First-principles data

Crystal & Case & Method & Remark & E$_{TS}$ relative to neutral DB + HCl(g) [eV] \\
\hline
threefold-coordinated As with a dangling bond (bonded to three Ga) near the HfO$_{2}$/GaAs(110) interface & 1.2 Å into the GaAs from interface 2, the lower (110) face of GaAs against HfO2, total charge 0, reaction: among the atoms of As• + HCl, a step that breaks As-H, Hf-Cl and Hf-Cl and forms As-Cl, Hf-H and Hf-H & HISS & one path at one site in one model; a more direct path may be much lower; not checked against measurements & 2.18 \\